{"compound": "Mo3VS6Se2", "space_group": "Cm", "system": "neutral Mo vacancy (next to 2 S and 4 Se), 24-atom cell, from the pure elements", "method": "DFT-LDA", "remark": "doubtful: it includes the strain energy of another functional's geometry", "defect formation enthalpy ΔHf [eV]": 5.53}
{"compound": "Pd5CdP", "space_group": "P4/mmm", "system": "neutral Cd vacancy, 28-atom cell, from the pure elements", "method": "r2SCAN meta-GGA", "defect formation enthalpy ΔHf [eV]": 2.81}
{"compound": "Co₃Ag₂Al₃", "space_group": "#5", "system": "neutral aluminum antisite on the silver site (Al_Ag) (next to 2 Ag, 6 Al and 4 Co), 32-site supercell, all Δμ = 0 relative to the elemental phases", "method": "DFT (PBEsol)", "defect formation enthalpy ΔHf [eV]": -0.47}
{"compound": "RbMnAs", "space_group": "P4/nmm", "system": "neutral Rb vacancy, 24-atom cell, from the pure elements", "method": "r2SCAN meta-GGA", "remark": "doubtful: it includes the strain energy of another functional's geometry", "defect formation enthalpy ΔHf [eV]": 1.23}
{"compound": "SrCaIr₂Si₂", "space_group": "#99", "system": "neutral calcium-site vacancy (V_Ca), 24-site supercell, all Δμ = 0 relative to the elemental phases", "method": "optB88-vdW", "remark": "doubtful: it includes the strain energy of another functional's geometry", "defect formation enthalpy ΔHf [eV]": 2.30}
{"compound": "ScMoB₂", "space_group": "#38", "system": "neutral molybdenum-site vacancy (V_Mo), 28-site supercell, all Δμ = 0 relative to the elemental phases", "method": "vdW-DF3-opt1", "remark": "doubtful: it includes the strain energy of another functional's geometry", "defect formation enthalpy ΔHf [eV]": 4.16}
{"compound": "TaSe₄", "space_group": "#15", "system": "neutral selenium antisite on the tantalum site (Se_Ta), supercell of 30 atoms, under selenium-rich conditions", "method": "DFT-LDA", "remark": "doubtful: it includes the strain energy of another functional's geometry", "defect formation enthalpy ΔHf [eV]": 2.15}
{"compound": "Mn₃Fe₃Ni", "space_group": "#160", "system": "neutral iron-site vacancy (V_Fe) (next to 6 Fe, 5 Mn and 3 Ni), 28-site supercell, all Δμ = 0 relative to the elemental phases", "method": "SevenNet-l3i5 (machine-learned potential)", "defect formation enthalpy ΔHf [eV]": 1.37}
{"compound": "Li₄Sr₃Si₂N₆", "space_group": "#12", "system": "neutral interstitial lithium (Liᵢ), 45-site supercell, all Δμ = 0 relative to the elemental phases", "method": "PET-OMat-S (machine-learned potential)", "defect formation enthalpy ΔHf [eV]": 0.75}
{"compound": "NbW3S6Se2", "space_group": "Imm2", "system": "neutral W vacancy (next to 3 S and 3 Se), 24-atom cell, from the pure elements", "method": "PET-OMat-S (machine-learned potential)", "remark": "doubtful: it includes the strain energy of another functional's geometry", "defect formation enthalpy ΔHf [eV]": 5.22}
{"compound": "Cu₉Al₄", "space_group": "#215", "system": "neutral aluminum-site vacancy (V_Al) (11-fold site), supercell of 52 atoms, under aluminum-rich conditions", "method": "DFT (PBEsol)", "remark": "doubtful", "defect formation enthalpy ΔHf [eV]": 2.39}
{"compound": "Sc₆GeAs₂Te₃", "space_group": "#2", "system": "neutral germanium antisite on the scandium site (Ge_Sc) (next to 3 As and 3 Te), 36-site supercell, all Δμ = 0 relative to the elemental phases", "method": "MACE-MPA-0 (machine-learned potential)", "defect formation enthalpy ΔHf [eV]": 2.74}
{"compound": "RuAuZn₂", "space_group": "#123", "system": "neutral zinc antisite on the gold site (Zn_Au), 32-site supercell, all Δμ = 0 relative to the elemental phases", "method": "r2SCAN+SOC", "remark": "doubtful: it includes the strain energy of another functional's geometry", "defect formation enthalpy ΔHf [eV]": 0.01}
{"compound": "MgIn₂Se₄", "space_group": "#111", "system": "neutral magnesium-site vacancy (V_Mg), 28-site supercell, all Δμ = 0 relative to the elemental phases", "method": "SevenNet-0 (machine-learned potential)", "defect formation enthalpy ΔHf [eV]": 3.58}
{"compound": "ScRhIn₅", "space_group": "#123", "system": "neutral indium antisite on the scandium site (In_Sc), 28-site supercell, all Δμ = 0 relative to the elemental phases", "method": "r2SCAN+D3(BJ)", "defect formation enthalpy ΔHf [eV]": 2.79}
{"compound": "K2NaTiOF5", "space_group": "I4mm", "system": "neutral Na-on-K antisite, 30-atom cell, from the pure elements", "method": "HSE06 hybrid DFT", "remark": "doubtful: it includes the strain energy of another functional's geometry", "defect formation enthalpy ΔHf [eV]": 0.64}
{"compound": "PtPd₆Au₂", "space_group": "#12", "system": "neutral palladium-site vacancy (V_Pd) (next to 1 Au, 8 Pd and 3 Pt), 36-site supercell, all Δμ = 0 relative to the elemental phases", "method": "HSE06 hybrid DFT", "remark": "doubtful: it includes the strain energy of another functional's geometry", "defect formation enthalpy ΔHf [eV]": 1.19}
{"compound": "BaRhIrSn2", "space_group": "P4/nmm", "system": "neutral Ir-on-Rh antisite, 30-atom cell, from the pure elements", "method": "HSE06 hybrid DFT", "remark": "doubtful: it includes the strain energy of another functional's geometry", "defect formation enthalpy ΔHf [eV]": 0.62}
{"compound": "Mg₂Al₂Se₃Te₂", "space_group": "#164", "system": "neutral magnesium antisite on the aluminum site (Mg_Al), 63-site supercell, all Δμ = 0 relative to the elemental phases", "method": "rVV10", "defect formation enthalpy ΔHf [eV]": 0.31}
{"compound": "Pt2GeSi2", "space_group": "P-1", "system": "neutral Si vacancy (5-fold site), 30-atom cell, from the pure elements", "method": "PET-OMAD-S (machine-learned potential)", "defect formation enthalpy ΔHf [eV]": 2.13}
{"compound": "TiVSn2S8", "space_group": "C2/m", "system": "neutral Ti interstitial, 24-atom cell, from the pure elements", "method": "r2SCAN meta-GGA", "defect formation enthalpy ΔHf [eV]": -3.62}
{"compound": "Cs₂Sn₂O₃", "space_group": "#166", "system": "neutral cesium-site vacancy (V_Cs) (site 1 of 2), 28-site supercell, all Δμ = 0 relative to the elemental phases", "method": "rMS-RPBEl", "remark": "doubtful: it includes the strain energy of another functional's geometry", "defect formation enthalpy ΔHf [eV]": 2.26}
{"compound": "SrCoSi", "space_group": "P4/nmm", "system": "neutral N interstitial, 24-atom cell, from the pure elements", "method": "r2SCAN meta-GGA", "defect formation enthalpy ΔHf [eV]": -1.65}
{"compound": "Pd₉AuSn₂", "space_group": "#123", "system": "neutral palladium-site vacancy (V_Pd) (site 1 of 4), 24-site supercell, all Δμ = 0 relative to the elemental phases", "method": "DFT (PBEsol)", "defect formation enthalpy ΔHf [eV]": 1.36}